r²SCAN predicts that ThMgCu [P-62m] has an average formation energy E_f for a vacancy set of 1.65 eV.
r2SCAN0 gives RbCa23BiZr3O32 [Amm2] a calculated Eg of 4.84 eV.
GW (G₀W₀@r2SCAN) predicts that Mg23RuMo8O48 [R3] (start: r²SCAN) has a calculated Eg of 1.94 eV.
a search for surface states (r2SCAN) predicts that MgHfO3 (magnesium hafnate) [R3c] (remark: may differ on a face or cut of like energy) has a calculated band gap of the surface at the semilocal level of 4.22 eV.
r²SCAN predicts that TiMn2Co4Sb3 [P3m1] has an atomic volume of 15.2 Å³ per atom.
r²SCAN predicts that NaNpO4 [C2/m] has an atomic volume of 14.4 Å³ per atom.
HSE06 with spin-orbit coupling predicts that SrPb2S3 [C2/m] has a calculated Eg of 1.67 eV.
HSE06 gives BaCu2TiS4 [P3_121] a ΔEf of -1.30 eV atom⁻¹.
r2SCAN+D4 predicts that BiCdO2I [P4mm] has a shear modulus of 11 GPa and a Young's modulus of 31 GPa.
r²SCAN predicts that Cu18Au6TlTe [Amm2] has a mass per unit volume of 11.65 g/cm3, a signed distance to the hull of all other phases (positive above) of 39 meV per atom, a cohesive energy (E_coh) of 3.68 eV atom⁻¹ and a D(EF) of 0.29 per eV per atom.
HSE06 gives Sc3AlO6 [R-3] a magnetic moment of 0.00 μB/atom.
r²SCAN predicts that Na11Sb3S16 [P1] has a mass per unit volume of 2.49 g/cm3, a signed distance to the hull of all other phases (positive above) of 36 meV per atom and a cohesive energy (E_coh) of 3.08 eV atom⁻¹.
an optimally tuned hybrid (PBE-based) gives ferroelectric lithium tantalate an optimally tuned short-range exact-exchange fraction of 25.7 % and a second central moment of the Wannier function used in the tuning procedure of 1.07 Å².
r²SCAN gives a (01-12) slab of CoMnTe2 [P-3m1] an E_vac − EF of 4.58 eV.
r²SCAN predicts that a (20-21) slab of CuSc3SiS7 [P6_3] (remark: may be polar) has a surface formation energy of 0.66 J m⁻².
r2SCAN+rVV10 predicts that hexagonal dysprosium hydroxide [P6_3/m] has an electron density-of-states effective mass of 0.57 m_0, a hole density-of-states effective mass of 1.38 m_0, a smallest splitting between the lowest and next conduction bands near the conduction band minimum of 1.85 eV, a smallest principal value of the conduction-band effective mass tensor of 0.55 m_0, an effective electron mass mn* in the direction of largest mass of 0.61 m_0 and an energy separation between the CBM and the opposite-spin conduction band edge of 0.00 eV.